Task: estimate the rev-vdW-DF2 on r2SCAN+rVV10 geometries result for one Ir atom on free-standing monolayer 1T-PtSe2 with one Se vacancy in the upper face (remark: the same calculation in r2SCAN+rVV10 missed its lab check; may not be converged).
Answer: energy of the transition state for crossing the sheet, with the free atom as zero -2.73 eV and energy relative to an adatom on the pristine sheet at the transition state for passing through 1.40 eV

Task: estimate the HSE06+rVV10 on r2SCAN+rVV10 geometries result for Ag/1H-MoS2 free-standing monolayer with a four-S vacancy cluster made of two adjacent empty columns (one Ag atom) (remark: the same calculation in r2SCAN+rVV10 missed its lab check).
Answer: energy of the transition state for crossing the sheet, with the free atom as zero -0.25 eV and energy relative to an adatom on the pristine sheet at the transition state for passing through 0.47 eV

Q: What does RPBE on r2SCAN+rVV10 geometries give for one Bi atom on free-standing graphene with a six-atom hole (one ring) whose 6 rim atoms are replaced by O (remark: the same calculation in r2SCAN+rVV10 missed its lab check; the top is a crossing of two electronic states)?
A: The energy of the transition state for crossing the sheet, with the free atom as zero is 1.83 eV and the energy relative to an adatom on the pristine sheet at the transition state for passing through is 1.71 eV.

Q: What does r2SCAN+rVV10 give for one Cu atom on free-standing nanoporous graphene with a F-terminated one-ring pore (6 C atoms removed, 6 rim atoms each bonded to one F) (remark: this method missed its lab check)?
A: The energy of the transition state for crossing the sheet, with the free atom as zero is 0.21 eV, the relative energy of the pass-through transition state (zero: Cu atom in its bulk) is 4.35 eV and the energy relative to an adatom on the pristine sheet at the transition state for passing through is 0.84 eV.

Q: What does rev-vdW-DF2 on r2SCAN+rVV10 geometries give for one Pd atom on free-standing monolayer 1H-MoS2 with O in place of both S atoms of one column (remark: the same calculation in r2SCAN+rVV10 missed its lab check)?
A: The energy of the transition state for crossing the sheet, with the free atom as zero is 2.87 eV and the energy relative to an adatom on the pristine sheet at the transition state for passing through is 5.21 eV.

Q: What does r2SCAN+rVV10 give for one Fe atom on free-standing graphene with a divacancy whose 4 rim atoms are replaced by O (remark: this method missed its lab check; a lower path may be missing)?
A: The energy of the transition state for crossing the sheet, with the free atom as zero is -0.41 eV, the relative energy of the pass-through transition state (zero: Fe atom in its bulk) is 4.48 eV and the energy relative to an adatom on the pristine sheet at the transition state for passing through is 0.26 eV.

Task: estimate the HSE06+rVV10 on r2SCAN+rVV10 geometries result for one W atom on free-standing monolayer 1H-MoTe2 with O in place of one Te of the upper face (remark: the same calculation in r2SCAN+rVV10 missed its lab check; the top is a crossing of two electronic states).
Answer: energy of the transition state for crossing the sheet, with the free atom as zero -0.91 eV and energy relative to an adatom on the pristine sheet at the transition state for passing through 0.78 eV

Task: estimate the r2SCAN+rVV10 result for single Ni atom on a suspended 1T-PtSe2 monolayer containing a single Pt vacancy (remark: this method missed its lab check).
Answer: energy of the transition state for crossing the sheet, with the free atom as zero -3.40 eV and relative energy of the pass-through transition state (zero: Ni atom in its bulk) 1.45 eV

Task: estimate the HSE06+rVV10 on r2SCAN+rVV10 geometries result for Ta adatom on suspended single-layer 1H-MoS2 with a single Nb_Mo substitution (remark: the same calculation in r2SCAN+rVV10 missed its lab check).
Answer: energy of the transition state for crossing the sheet, with the free atom as zero -3.08 eV and energy relative to an adatom on the pristine sheet at the transition state for passing through -0.16 eV

Q: What does rev-vdW-DF2 on r2SCAN+rVV10 geometries give for one Pd atom adsorbed on freestanding graphene with an SW defect (remark: the same calculation in r2SCAN+rVV10 missed its lab check; the highest hop lies on one face, not in the crossing)?
A: The energy of the transition state for crossing the sheet, with the free atom as zero is 2.93 eV and the energy relative to an adatom on the pristine sheet at the transition state for passing through is 4.23 eV.

Q: What does HSE06+rVV10 on r2SCAN+rVV10 geometries give for single Ir atom on suspended pristine single-layer 1H-WSe2, 2% biaxial tension applied (remark: the same calculation in r2SCAN+rVV10 missed its lab check; may not be converged)?
A: The energy of the transition state for crossing the sheet, with the free atom as zero is -2.23 eV.

Q: What does r2SCAN+rVV10 give for isolated Hf atom on defective free-standing ML 1T-PtSe2 (one V_Se, upper Se sublayer) (remark: this method missed its lab check; may not be converged)?
A: The energy of the transition state for crossing the sheet, with the free atom as zero is -4.26 eV and the relative energy of the pass-through transition state (zero: Hf atom in its bulk) is 2.42 eV.

Task: estimate the r2SCAN+rVV10 result for single W atom on suspended pristine single-layer 1H-WSe2, 4% biaxial tension applied (remark: this method missed its lab check; the top is a crossing of two electronic states).
Answer: energy of the transition state for crossing the sheet, with the free atom as zero -1.22 eV and relative energy of the pass-through transition state (zero: W atom in its bulk) 7.14 eV

Q: What does rev-vdW-DF2 on r2SCAN+rVV10 geometries give for one Ti atom on free-standing nanoporous graphene with a F-terminated one-ring pore (6 C atoms removed, 6 rim atoms each bonded to one F) (remark: the same calculation in r2SCAN+rVV10 missed its lab check)?
A: The energy of the transition state for crossing the sheet, with the free atom as zero is -1.71 eV and the energy relative to an adatom on the pristine sheet at the transition state for passing through is 0.05 eV.

Task: estimate the HSE06+rVV10 on r2SCAN+rVV10 geometries result for one antimony atom on free-standing monolayer 1H-MoSe2 with one molybdenum vacancy (remark: the same calculation in r2SCAN+rVV10 missed its lab check; the top is a crossing of two electronic states).
Answer: energy of the transition state for crossing the sheet, with the free atom as zero -2.14 eV and energy relative to an adatom on the pristine sheet at the transition state for passing through -1.80 eV

Q: What does rev-vdW-DF2 on r2SCAN+rVV10 geometries give for one Ir atom on free-standing graphene with a four-atom vacancy (one C plus its three nearest neighbours removed) whose 6 rim atoms each carry one H (remark: the same calculation in r2SCAN+rVV10 missed its lab check)?
A: The energy of the transition state for crossing the sheet, with the free atom as zero is -2.24 eV and the energy relative to an adatom on the pristine sheet at the transition state for passing through is -0.74 eV.

Q: What does RPBE on r2SCAN+rVV10 geometries give for Cu/1H-WS2 free-standing monolayer with a four-S vacancy cluster made of two adjacent empty columns (one Cu atom) (remark: the same calculation in r2SCAN+rVV10 missed its lab check)?
A: The energy of the transition state for crossing the sheet, with the free atom as zero is 0.02 eV and the energy relative to an adatom on the pristine sheet at the transition state for passing through is 0.56 eV.

Q: What does rev-vdW-DF2 on r2SCAN+rVV10 geometries give for one Cr atom on free-standing pristine monolayer 1T-ZrS2 (remark: the same calculation in r2SCAN+rVV10 missed its lab check; may not be converged)?
A: The energy of the transition state for crossing the sheet, with the free atom as zero is -0.38 eV.

Q: What does HSE06+rVV10 on r2SCAN+rVV10 geometries give for single Ca atom on freestanding pristine monolayer InSe (remark: the same calculation in r2SCAN+rVV10 missed its lab check; may not be converged)?
A: The energy of the transition state for crossing the sheet, with the free atom as zero is -0.48 eV.

Task: estimate the r2SCAN+rVV10 result for W (single atom) / free-standing pristine hexagonal SiO2 bilayer (remark: this method missed its lab check; the top is a crossing of two electronic states).
Answer: energy of the transition state for crossing the sheet, with the free atom as zero 1.16 eV and relative energy of the pass-through transition state (zero: W atom in its bulk) 9.52 eV

Task: estimate the RPBE on r2SCAN+rVV10 geometries result for one Cu atom on a suspended 1H-MoS2 monolayer having a single upper-face S vacancy, with 4% biaxial tensile strain (remark: the same calculation in r2SCAN+rVV10 missed its lab check; the top is a crossing of two electronic states).
Answer: energy of the transition state for crossing the sheet, with the free atom as zero 0.48 eV and energy relative to an adatom on the pristine sheet at the transition state for passing through 1.58 eV

Task: estimate the RPBE on r2SCAN+rVV10 geometries result for lone Nb adatom on a suspended h-BN sheet, one layer thick, with a tetravacancy of one N and its three neighbours, its 6 edge atoms replaced by O (remark: the same calculation in r2SCAN+rVV10 missed its lab check; the top is a crossing of two electronic states).
Answer: energy of the transition state for crossing the sheet, with the free atom as zero 0.42 eV and energy relative to an adatom on the pristine sheet at the transition state for passing through 0.88 eV

Task: estimate the RPBE on rev-vdW-DF2 geometries result for one Sc atom on free-standing monolayer 1H-TaS2 with one S vacancy in the upper face (remark: the same calculation in r2SCAN+rVV10 missed its lab check).
Answer: energy of the transition state for crossing the sheet, with the free atom as zero -2.32 eV and energy relative to an adatom on the pristine sheet at the transition state for passing through 3.35 eV

Task: estimate the rev-vdW-DF2 on r2SCAN+rVV10 geometries result for one K atom on a free-standing octahedral (1T) TiS2 monolayer missing one S atom from the upper face and a nearest S atom from the lower face (remark: the same calculation in r2SCAN+rVV10 missed its lab check; the empty opening is metastable).
Answer: energy of the transition state for crossing the sheet, with the free atom as zero -0.59 eV and energy relative to an adatom on the pristine sheet at the transition state for passing through 2.62 eV